DFT results

With r²SCAN, we obtain for an O atom (bonded to 1 In and 3 Zn; 2.60 Å from the defect) at interstitial H (charge +1; as a hydroxyl; nearest metals Zn at 2.3 Å, Ga at 2.4 Å, Zn at 2.8 Å, Zn at 2.9 Å and Zn at 3.1 Å) in low-density a-InGaZnO4 model with ρ = 5.53 g·cm⁻³ (remark: such values missed their lab check; a learned potential made the glass) an electric quadrupole coupling constant C_Q of the O-17 nucleus of -3.39 MHz and a η_Q of 0.77.
Calculations on an O atom (bonded to 2 Ga and 1 Zn; 1.90 Å from the defect) at interstitial H (charge +1; as a hydroxyl; nearest metals Ga at 2.3 Å, Ga at 2.4 Å, Ga at 2.5 Å, Ga at 2.5 Å and Ga at 3.1 Å) in amorphous Ga-Zn oxide (Ga:Zn = 5:1) with LAK on r²SCAN geometries (remark: such values missed their lab check; a learned potential made the glass) yield an electric quadrupole coupling constant C_Q of the O-17 nucleus of -4.26 MHz.
Calculations on an O atom (bonded to 4 In at 2.13 to 2.25 Å) in amorphous In-Ga oxide (In:Ga = 2:1) (defect-free, quenched sample 2) with HSE06 on r²SCAN geometries (remark: such values missed their lab check; a learned potential made the glass) yield an electric quadrupole coupling constant C_Q of the O-17 nucleus of -2.46 MHz.
With LAK on r²SCAN geometries, we obtain for an O atom (bonded to 1 Ga and 2 Zn; 2.95 Å from the defect) at interstitial H (charge -1; as H on metal; nearest metals Ga at 1.6 Å, Zn at 1.8 Å, Zn at 2.8 Å, Ga at 2.9 Å and Ga at 2.9 Å) in a-GaZnO (Ga:Zn = 1:2) (remark: such values missed their lab check; a learned potential made the glass; usually not the lowest form at this charge; the sign means little, as η is near 1) an electric quadrupole coupling constant C_Q of the O-17 nucleus of -3.89 MHz.
Calculations on an O atom (bonded to 4 In; 3.38 Å from the defect) at an O vacancy holding two H (charge +2; as one H on metal and a hydroxyl; the missing O was bonded to 4 In; nearest metals In at 2.0 Å, In at 2.3 Å, In at 2.4 Å, In at 3.0 Å and In at 3.7 Å) in In2O3 in the amorphous phase with r²SCAN (remark: such values missed their lab check; a learned potential made the glass) yield an electric quadrupole coupling constant C_Q of the O-17 nucleus of 2.17 MHz and a η_Q of 0.54.
With LAK on r²SCAN geometries, we obtain for an O atom (bonded to 1 In, 1 Ga and 1 Zn at 1.84 to 2.12 Å) (the lower in coupling of 2 such) in amorphous InGaZnO_x (In/Ga/Zn molar ratio 2/1/1) (defect-free, quenched sample 5) (remark: such values missed their lab check; a learned potential made the glass) an electric quadrupole coupling constant C_Q of the O-17 nucleus of 4.56 MHz.
Calculations on an O atom (bonded to 4 In at 2.13 to 2.35 Å) in amorphous InGaZnO_x (In/Ga/Zn molar ratio 5/1/6) (defect-free, quenched sample 2) with HSE06 on r²SCAN geometries (remark: such values missed their lab check; a learned potential made the glass) yield an electric quadrupole coupling constant C_Q of the O-17 nucleus of -1.27 MHz.
Calculations on an O atom (bonded to 4 In; 2.53 Å from the defect) at an O vacancy holding one H (charge -1; as H on metal; the missing O was bonded to 2 In and 1 Zn; nearest metals Ga at 1.1 Å, Zn at 1.8 Å, Zn at 2.0 Å, In at 3.3 Å and Zn at 3.4 Å) in amorphous InGaZnO_x (In/Ga/Zn molar ratio 3/1/1) with HSE06 on r²SCAN geometries (remark: such values missed their lab check; a learned potential made the glass; it may ionize in a larger cell; metals trap two of the electrons, and in HSE06 such forms are almost never as stable as charge +1) yield an electric quadrupole coupling constant C_Q of the O-17 nucleus of 2.02 MHz.
Calculations on an O atom (neighbours Ga at 1.87 Å (which has 4 O), Ga at 1.89 Å (4 O), Zn at 2.10 Å (4 O); 2.52 Å from the defect) at an O vacancy holding one H (charge -1; as H on metal; the missing O was bonded to 2 Ga and 1 Zn; nearest metals Zn at 1.2 Å, Ga at 1.8 Å, Ga at 2.2 Å, Zn at 3.1 Å and Zn at 3.6 Å) in amorphous InGaZnO_x (In/Ga/Zn molar ratio 1/3/2) with HSE06 on r²SCAN geometries (remark: such values missed their lab check; a learned potential made the glass; metals trap two of the electrons, and in HSE06 such forms are almost never as stable as charge +1; includes a lasting rearrangement of the glass) yield an electric quadrupole coupling constant C_Q of the O-17 nucleus of 6.49 MHz and a η_Q of 0.71.
With LAK on r²SCAN geometries, we obtain for an O atom (bonded to 1 In and 2 Ga; to 2 In and 2 Ga without the defect; 3.85 Å from the defect) at interstitial H (charge -1; as a hydroxyl; nearest metals Zn at 2.3 Å, In at 2.5 Å, Zn at 2.5 Å, In at 2.6 Å and Ga at 2.7 Å) in amorphous InGaZnO_x (In/Ga/Zn molar ratio 2/1/2) (remark: such values missed their lab check; a learned potential made the glass; it may ionize in a larger cell; metals trap two of the electrons, and in HSE06 such forms are almost never as stable as charge +1; includes a lasting rearrangement of the glass; the sign means little, as η is near 1) an electric quadrupole coupling constant C_Q of the O-17 nucleus of 1.86 MHz.
With r²SCAN, we obtain for an O atom (bonded to 4 Zn; 3.86 Å from the defect) at interstitial H (charge -1; as a hydroxyl; nearest metals Zn at 2.4 Å, Zn at 2.4 Å, Zn at 2.4 Å, Ga at 2.9 Å and Zn at 2.9 Å) in a-GaZnO (Ga:Zn = 1:5) (remark: such values missed their lab check; a learned potential made the glass; metals trap two of the electrons, and in HSE06 such forms are almost never as stable as charge +1) an electric quadrupole coupling constant C_Q of the O-17 nucleus of -1.61 MHz and a η_Q of 0.79.
Calculations on an O atom (bonded to 4 In; 3.27 Å from the defect) at interstitial H (charge -1; as H on metal; nearest metals In at 1.8 Å, In at 2.1 Å, Zn at 2.2 Å, Zn at 2.8 Å and Ga at 3.0 Å) in amorphous In-Ga-Zn oxide (In:Ga:Zn = 4:1:1) with LAK on r²SCAN geometries (remark: such values missed their lab check; a learned potential made the glass; the structure isn't a minimum in HSE06; usually not the lowest form at this charge) yield an electric quadrupole coupling constant C_Q of the O-17 nucleus of -2.55 MHz.
With r²SCAN with semicore states, we obtain for an O atom (bonded to 2 In, 1 Ga and 1 Zn at 1.82 to 2.34 Å) in amorphous InGaZnO_x (In/Ga/Zn molar ratio 3/2/1) (defect-free, quenched sample 1) (remark: such values missed their lab check; a learned potential made the glass) an electric quadrupole coupling constant C_Q of the O-17 nucleus of -3.09 MHz.
With LAK on r²SCAN geometries, we obtain for an O atom (bonded to 1 In and 2 Ga; to 2 In and 2 Ga without the defect; 2.01 Å from the defect) at interstitial H (charge -1; as a hydroxyl; nearest metals Ga at 2.5 Å, In at 2.5 Å, Ga at 2.5 Å, Ga at 2.8 Å and In at 2.9 Å) in a-InGaO (In:Ga = 1:5) (remark: such values missed their lab check; a learned potential made the glass; metals trap two of the electrons, and in HSE06 such forms are almost never as stable as charge +1) an electric quadrupole coupling constant C_Q of the O-17 nucleus of 4.76 MHz.
Calculations on an O atom (bonded to 1 In and 3 Zn at 1.97 to 2.22 Å) in a-InZnO (In:Zn = 1:3) (defect-free, quenched sample 4) with HSE06 on r²SCAN geometries (remark: such values missed their lab check; a learned potential made the glass) yield an electric quadrupole coupling constant C_Q of the O-17 nucleus of -2.45 MHz.
Calculations on an O atom (bonded to 3 Ga; to 4 Ga without the defect; 3.66 Å from the defect) at an O vacancy (charge +2; the missing O was bonded to 2 Ga; nearest metals Ga at 2.4 Å, Ga at 2.7 Å, Ga at 3.0 Å, Ga at 3.3 Å and Ga at 3.5 Å) in Ga2O3 in the amorphous phase with LAK on r²SCAN geometries (remark: such values missed their lab check; a learned potential made the glass) yield an electric quadrupole coupling constant C_Q of the O-17 nucleus of 4.86 MHz.
Calculations on an O atom (bonded to 3 In and 1 Zn; 2.70 Å from the defect) at interstitial H (charge -1; as H on metal; nearest metals Zn at 1.7 Å, Zn at 1.8 Å, Zn at 1.9 Å, In at 3.3 Å and In at 3.3 Å) in amorphous InGaZnO_x (In/Ga/Zn molar ratio 5/1/3) with r²SCAN (remark: such values missed their lab check; a learned potential made the glass; usually not the lowest form at this charge) yield an electric quadrupole coupling constant C_Q of the O-17 nucleus of 2.25 MHz and a η_Q of 0.08.
Calculations on an O atom (bonded to 1 In, 1 Ga and 1 Zn; 3.37 Å from the defect) at an O vacancy (charge +2; the missing O was bonded to 2 In, 1 Ga and 1 Zn; nearest metals In at 2.4 Å, In at 2.5 Å, Zn at 2.6 Å, Ga at 2.8 Å and Zn at 2.9 Å) in amorphous InGaZnO_x (In/Ga/Zn molar ratio 2/1/3) with r²SCAN (remark: such values missed their lab check; a learned potential made the glass) yield an electric quadrupole coupling constant C_Q of the O-17 nucleus of 4.51 MHz and a η_Q of 0.42.
Calculations on an O atom (bonded to 3 In and 1 Zn; to 2 In and 2 Zn without the defect; 2.35 Å from the defect) at an O vacancy (charge +2; the missing O was bonded to 4 In; nearest metals In at 2.4 Å, In at 2.4 Å, In at 2.5 Å, In at 2.7 Å and Zn at 3.0 Å) in a-InZnO (In:Zn = 1:2) with r²SCAN (remark: such values missed their lab check; a learned potential made the glass; the structure isn't a minimum in HSE06; the sign means little, as η is near 1) yield an electric quadrupole coupling constant C_Q of the O-17 nucleus of 3.41 MHz and a η_Q of 0.97.
Calculations on an O atom (bonded to 1 In, 1 Ga and 1 Zn at 1.84 to 2.04 Å) in amorphous InGaZnO_x (In/Ga/Zn molar ratio 2/3/1) (defect-free, quenched sample 1) with r²SCAN with semicore states (remark: such values missed their lab check; a learned potential made the glass) yield an electric quadrupole coupling constant C_Q of the O-17 nucleus of 5.23 MHz.
With LAK on r²SCAN geometries, we obtain for an O atom (of a hydroxyl; neighbours Ga at 2.01 Å (which has 5 O), In at 2.21 Å (7 O), In at 2.46 Å (6 O); H at 0.971 Å; 0.97 Å from the defect) at interstitial H (charge -1; as a hydroxyl; nearest metals Ga at 2.7 Å, Zn at 2.7 Å, In at 2.9 Å, In at 2.9 Å and In at 3.1 Å) in amorphous In-Ga-Zn oxide (In:Ga:Zn = 2:2:1) (remark: such values missed their lab check; a learned potential made the glass; metals trap two of the electrons, and in HSE06 such forms are almost never as stable as charge +1) an electric quadrupole coupling constant C_Q of the O-17 nucleus of -7.08 MHz and a η_Q of 0.50.
Calculations on an O atom (bonded to 3 In and 1 Ga at 1.88 to 2.24 Å) in amorphous InGaZnO_x (In/Ga/Zn molar ratio 10/1/1) (defect-free, quenched sample 1) with r²SCAN with semicore states (remark: such values missed their lab check; a learned potential made the glass; the sign means little, as η is near 1) yield an electric quadrupole coupling constant C_Q of the O-17 nucleus of 2.31 MHz.
Calculations on an O atom (bonded to 3 In and 1 Zn at 2.01 to 2.19 Å) in amorphous InGaZnO_x (In/Ga/Zn molar ratio 1/1/2) (defect-free, quenched sample 3) with HSE06 on r²SCAN geometries (remark: such values missed their lab check; a learned potential made the glass) yield an electric quadrupole coupling constant C_Q of the O-17 nucleus of -1.57 MHz.
With LAK on r²SCAN geometries, we obtain for an O atom (bonded to 4 In; 3.14 Å from the defect) at an O vacancy (charge 0; the missing O was bonded to 1 In, 1 Ga and 1 Zn; nearest metals In at 1.4 Å, Zn at 1.9 Å, Zn at 2.7 Å, Ga at 3.1 Å and In at 3.4 Å) in amorphous InGaZnO_x (In/Ga/Zn molar ratio 4/2/3) (remark: such values missed their lab check; a learned potential made the glass) an electric quadrupole coupling constant C_Q of the O-17 nucleus of 1.53 MHz.
Calculations on an O atom (bonded to 2 In and 2 Ga; 2.79 Å from the defect) at interstitial H (charge -1; as H on metal; nearest metals In at 1.8 Å, In at 2.0 Å, Ga at 2.8 Å, In at 3.0 Å and In at 3.6 Å) in amorphous In-Ga oxide (In:Ga = 1:2) with HSE06 on r²SCAN geometries (remark: such values missed their lab check; a learned potential made the glass; usually not the lowest form at this charge; includes a lasting rearrangement of the glass) yield an electric quadrupole coupling constant C_Q of the O-17 nucleus of 3.14 MHz.
Calculations on an O atom (bonded to 3 In and 1 Zn; 2.71 Å from the defect) at an O vacancy holding one H (charge -1; as H on metal; the missing O was bonded to 3 In; nearest metals In at 1.9 Å, In at 2.0 Å, In at 2.4 Å, In at 2.7 Å and Zn at 4.0 Å) in a-InZnO (In:Zn = 5:1) with LAK on r²SCAN geometries (remark: such values missed their lab check; a learned potential made the glass; the structure isn't a minimum in HSE06; it may ionize in a larger cell; metals trap two of the electrons, and in HSE06 such forms are almost never as stable as charge +1) yield an electric quadrupole coupling constant C_Q of the O-17 nucleus of 3.63 MHz.
Calculations on an O atom (bonded to 3 In; 3.47 Å from the defect) at an O vacancy (charge +2; the missing O was bonded to 2 In and 1 Ga; nearest metals In at 2.5 Å, In at 2.6 Å, Ga at 2.9 Å, Ga at 3.1 Å and In at 3.5 Å) in amorphous In-Ga oxide (In:Ga = 3:1) with r²SCAN (remark: such values missed their lab check; a learned potential made the glass) yield an electric quadrupole coupling constant C_Q of the O-17 nucleus of 5.68 MHz and a η_Q of 0.72.
Calculations on an O atom (bonded to 4 Zn; 3.77 Å from the defect) at an O vacancy holding two H (charge +2; as one H on metal and a hydroxyl; the missing O was bonded to 1 Ga and 2 Zn; nearest metals Ga at 1.8 Å, Zn at 1.9 Å, Zn at 2.9 Å, Ga at 3.3 Å and Zn at 3.4 Å) in amorphous In-Ga-Zn oxide (In:Ga:Zn = 1:1:4) with r²SCAN (remark: such values missed their lab check; a learned potential made the glass) yield an electric quadrupole coupling constant C_Q of the O-17 nucleus of 4.44 MHz and a η_Q of 0.54.
With HSE06 on r²SCAN geometries, we obtain for an O atom (bonded to 2 Ga and 1 Zn; 3.93 Å from the defect) at an O vacancy holding one H (charge +1; as H on metal; the missing O was bonded to 1 Ga and 3 Zn; nearest metals Ga at 1.7 Å, Zn at 2.1 Å, Zn at 2.4 Å, Zn at 2.8 Å and Zn at 3.3 Å) in amorphous InGaZnO_x (In/Ga/Zn molar ratio 1/3/6) (remark: such values missed their lab check; a learned potential made the glass) an electric quadrupole coupling constant C_Q of the O-17 nucleus of 5.20 MHz.
Calculations on an O atom (bonded to 3 Ga at 1.81 to 1.94 Å) in amorphous In-Ga oxide (In:Ga = 1:1) (defect-free, quenched sample 2) with r²SCAN with semicore states (remark: such values missed their lab check; a learned potential made the glass) yield an electric quadrupole coupling constant C_Q of the O-17 nucleus of 5.86 MHz.
With HSE06 on r²SCAN geometries, we obtain for an O atom (bonded to 2 In and 1 Ga; 2.91 Å from the defect) at an O vacancy holding one H (charge -1; as H on metal; the missing O was bonded to 4 In; nearest metals In at 1.9 Å, In at 2.0 Å, In at 2.3 Å, In at 2.3 Å and Ga at 3.5 Å) in amorphous InGaZnO_x (In/Ga/Zn molar ratio 3/1/2) (remark: such values missed their lab check; a learned potential made the glass; metals trap two of the electrons, and in HSE06 such forms are almost never as stable as charge +1) an electric quadrupole coupling constant C_Q of the O-17 nucleus of 5.62 MHz.